- Zn24NbV15O64 (No. 8): r2SCAN magnetic moment per atom 0.00 μ_B/atom
- MgCd2ZnS4 (No. 121): r2SCAN+rVV10 magnetic moment per atom 0.00 μ_B/atom
- Sr2RhCu2 (No. 71): r2SCAN magnetic moment per atom 0.00 μ_B/atom
- UPt8 (No. 139): r2SCAN magnetic moment per atom 0.00 μ_B/atom